Calculated properties

## isolated V adatom on the 4H SiC(0001) surface in which each top Si atom carries a single H
r2SCAN+rVV10 results
distance to the nearest H atom (at the easiest hop's saddle): 1.92 Å
height above the clean surface's outermost atom (at the easiest hop's saddle): 0.48 Å
Bader charge (at the easiest hop's saddle): 0.60 e
magnitude of its Hirshfeld spin moment (at the easiest hop's saddle): 3.78 μB

## isolated Zr atom on TiN(111) precovered with 1 ML of NH at the next-layer N positions
r2SCAN+rVV10 results
remark: the adatom is metastable, as it's lower once it enters or rearranges the surface; it has partly or wholly broken a bond of the surface; an idealized termination
distance to the nearest H atom (at its lowest site): 1.95 Å
height above the clean surface's outermost atom (at its lowest site): 0.27 Å
Bader charge (at its lowest site): 2.17 e
magnitude of its Hirshfeld spin moment (at its lowest site): 0.00 μB